When ScCuS2 (P3m1) (-2.4% uniaxial strain along [0001], other dimensions held) is calculated with DFT (PBEsol), the lowest zone-centre optic mode frequency (negative when imaginary) is 114.3 1/cm, the orientationally averaged electronic relative permittivity ε<sub>r</sub>,∞ is 11.13 and the n<sub>avg</sub> (long-wavelength limit, mean over directions) is 3.336.